We ran ωB97X-D3(BJ) on gaseous SiF3(OPh) (name: trifluoro(phenoxy)silane) and found that its Hirshfeld charge on the Si atom is 0.65 e, its Hirshfeld charge on each F atom is -0.18 e and its Hirshfeld charge on the phenoxo ligand is -0.10 e.
We ran ωB97X-D3(BJ) on gaseous SiHCl3 (name: trichlorosilane (TCS)) and found that its Hirshfeld charge on the Si atom is 0.35 e, its Hirshfeld charge on the H atom is -0.05 e and its Hirshfeld charge on each Cl atom is -0.10 e.
We ran ωB97X-D3(BJ) on gaseous SiH2I2⁺ (doublet, rearranged, cation of: diiodosilane) and found that its Hirshfeld charge on the Si atom is 0.39 e, its Hirshfeld charge on each H atom is 0.00 e, its Hirshfeld charge on each I atom is 0.31 e, its Hirshfeld spin population on the Si atom is 0.01, its Hirshfeld spin population on each H atom is 0.00 and its Hirshfeld spin population on each I atom is 0.50.
We ran ωB97X-D3(BJ) on gaseous SiH3(nBu)⁺ (doublet, cation of: butylsilane) and found that its Hirshfeld charge on the Si atom is 0.50 e, its least positive Hirshfeld charge on one lone H on the central Si is -0.03 e, its most positive Hirshfeld charge on one lone H on the central Si is -0.01 e, its Hirshfeld charge on the butyl ligand is 0.56 e, its Hirshfeld spin population on the Si atom is 0.20 and its lowest Hirshfeld spin population on one lone H on the central Si is 0.01.
When gaseous SiCpMe2⁻ (singlet, anion of: (cyclopentadienyl)dimethylsilicon) is calculated with ωB97X-D3(BJ), the Hirshfeld charge on the Si atom is -0.08 e, the Hirshfeld charge on the cyclopentadienyl ligand is -0.45 e, the least positive Hirshfeld charge on one methyl ligand is -0.24 e and the most positive Hirshfeld charge on one methyl ligand is -0.23 e.
We ran ωB97X-D3(BJ) on gaseous SiEt(NMe2)2⁻ (singlet, anion of: bis(dimethylamido)(ethyl)silicon) and found that its Hirshfeld charge on the Si atom is -0.03 e, its Hirshfeld charge on the ethyl ligand is -0.29 e, its least positive Hirshfeld charge on one dimethylamido ligand is -0.35 e and its most positive Hirshfeld charge on one dimethylamido ligand is -0.33 e.
When gaseous SiCl2(OMe)⁺ (singlet, cation of: dichloro(methoxo)silicon) is calculated with ωB97X-D3(BJ), the Hirshfeld charge on the Si atom is 0.70 e, the Hirshfeld charge on each Cl atom is 0.10 e and the Hirshfeld charge on the methoxo ligand is 0.08 e.
When gaseous SiH3(dmp) (name: (3-dimethylaminopropyl)silane) is calculated with ωB97X-D3(BJ), the Hirshfeld charge on the Si atom is 0.26 e, the least positive Hirshfeld charge on one lone H on the central Si is -0.11 e, the most positive Hirshfeld charge on one lone H on the central Si is -0.09 e and the Hirshfeld charge on the 3-dimethylaminopropyl ligand is 0.02 e.
When gaseous Si(OEt)4 (name: tetraethoxysilane (TEOS)) is calculated with ωB97X-D3(BJ), the Hirshfeld charge on the Si atom is 0.54 e and the Hirshfeld charge on each ethoxo ligand is -0.14 e.
We ran ωB97X-D3(BJ) on gaseous SiMe3(vinyl)⁺ (doublet, cation of: vinyltrimethylsilane) and found that its Hirshfeld charge on the Si atom is 0.46 e, its least positive Hirshfeld charge on one methyl ligand is 0.02 e, its most positive Hirshfeld charge on one methyl ligand is 0.08 e, its Hirshfeld charge on the vinyl ligand is 0.44 e, its Hirshfeld spin population on the Si atom is 0.08 and its lowest Hirshfeld spin population on one methyl ligand is 0.00.
When gaseous SiCpH3⁻ (doublet, anion of: (cyclopentadienyl)silane) is calculated with ωB97X-D3(BJ) (remark: the ion is at best metastable), the Hirshfeld charge on the Si atom is 0.05 e, the Hirshfeld charge on the cyclopentadienyl ligand is -0.68 e, the least positive Hirshfeld charge on one lone H on the central Si is -0.15 e, the most positive Hirshfeld charge on one lone H on the central Si is -0.09 e, the Hirshfeld spin population on the Si atom is 0.60 and the Hirshfeld spin population on the cyclopentadienyl ligand is 0.28.
When gaseous SiH(vinyl)⁺ (doublet, cation of: hydrido(vinyl)silicon) is calculated with ωB97X-D3(BJ), the Hirshfeld charge on the Si atom is 0.74 e, the Hirshfeld charge on the lone H on the central Si is 0.02 e, the Hirshfeld charge on the vinyl ligand is 0.24 e, the Hirshfeld spin population on the Si atom is 0.79, the Hirshfeld spin population on the lone H on the central Si is 0.10 and the Hirshfeld spin population on the vinyl ligand is 0.12.
When gaseous SiH3(NMe2)⁺ (doublet, cation of: (dimethylamino)silane) is calculated with ωB97X-D3(BJ), the Hirshfeld charge on the Si atom is 0.48 e, the Hirshfeld charge on each lone H on the central Si is -0.03 e, the Hirshfeld charge on the dimethylamido ligand is 0.60 e, the Hirshfeld spin population on the Si atom is 0.04, the Hirshfeld spin population on each lone H on the central Si is 0.02 and the Hirshfeld spin population on the dimethylamido ligand is 0.92.
When gaseous SiClBrI2⁻ (doublet, anion of: bromochlorodiiodosilane) is calculated with ωB97X-D3(BJ), the Hirshfeld charge on the Si atom is 0.10 e, the Hirshfeld charge on the Cl atom is -0.21 e, the Hirshfeld charge on the Br atom is -0.22 e, the Hirshfeld charge on each I atom is -0.34 e, the Hirshfeld spin population on the Si atom is 0.36 and the Hirshfeld spin population on the Cl atom is 0.04.
We ran ωB97X-D3(BJ) on gaseous SiMe(OMe)⁺ (doublet, cation of: methoxo(methyl)silicon) and found that its Hirshfeld charge on the Si atom is 0.74 e, its Hirshfeld charge on the methyl ligand is 0.17 e, its Hirshfeld charge on the methoxo ligand is 0.09 e, its Hirshfeld spin population on the Si atom is 0.67, its Hirshfeld spin population on the methyl ligand is 0.21 and its Hirshfeld spin population on the methoxo ligand is 0.12.
We ran ωB97X-D3(BJ) on gaseous SiH(NH2)3 (name: triaminosilane) and found that its Hirshfeld charge on the Si atom is 0.42 e, its Hirshfeld charge on the lone H on the central Si is -0.09 e and its Hirshfeld charge on each amido ligand is -0.11 e.